Computed values

r²SCAN run on PtCuAl2 in Fm-3m finished: formation energy per atom = -0.70 eV per atom
PET-OMat-S (machine-learned potential) run on PbSi4C5 in Imm2 finished: formation energy per atom = 0.16 eV per atom
LDA run on Hf2Zr2VMoNi2 in I4mm (remark: doubtful: it includes the strain energy of another functional's geometry) finished: formation energy per atom = -0.16 eV per atom
PET-OMat-S (machine-learned potential) run on NbAu3 in P4/nmm finished: formation energy per atom = -0.05 eV per atom
PET-OMAD-S+D3(BJ) (machine-learned potential) run on In5PAs4 in R3m finished: formation energy per atom = -0.13 eV per atom
HSE run on RuPdGaAl in F-43m finished: formation energy per atom = -0.80 eV per atom
r²SCAN run on Ti3VNiZn in Imm2 finished: formation energy per atom = -0.15 eV per atom
SCAN+rVV10 run on Lu2Sc2S4BrCl3 in Fmm2 finished: formation energy per atom = -2.37 eV per atom
LDA run on BaSn2Ge2 in I4/mmm finished: formation energy per atom = -0.33 eV per atom
revTPSS run on Zr2PdAuCu2In2 in P-4m2 finished: formation energy per atom = -0.46 eV per atom
SevenNet-0 (machine-learned potential) run on BaSrCaB2O6 in Cm finished: formation energy per atom = -2.90 eV per atom
HSE run on TaIrCu4 in F-43m finished: formation energy per atom = -0.14 eV per atom